According to harmonic transition-state theory on rev-vdW-DF2, SiO* → O* + Si* on Mo(321) (remark: this method missed its lab check on barriers; the barrier may be too low, as DFT didn't follow the whole path) has a base-10 logarithm of the forward reaction rate constant in s⁻¹ at 200 °C of 8.7, a base-10 logarithm of the forward reaction rate constant in s⁻¹ at 300 °C of 9.5, a base-10 logarithm of the forward reaction rate constant in s⁻¹ at 400 °C of 10.0, a log10 of the reverse reaction rate per site in s⁻¹ at unit coverages and 300 °C of 5.5 and a log10 of the reaction probability per incident gas molecule at 300 °C of 0.0.

At the harmonic transition-state theory on optB88-vdW//rev-vdW-DF2 level, the reaction Ru(CH2CHCHCH)(PhEt)* → Ru(PhEt)* + CH2CHCHCH* on Ru(10-15) (PhEt: ethylbenzene) (remark: the same calculation in rev-vdW-DF2 missed its lab check on barriers) shows a base-10 logarithm of the forward reaction rate constant in s⁻¹ at 200 °C of 8.8, a base-10 logarithm of the forward reaction rate constant in s⁻¹ at 300 °C of 9.6, a base-10 logarithm of the forward reaction rate constant in s⁻¹ at 400 °C of 10.1 and a log10 of the reverse reaction rate per site in s⁻¹ at unit coverages and 300 °C of 8.8.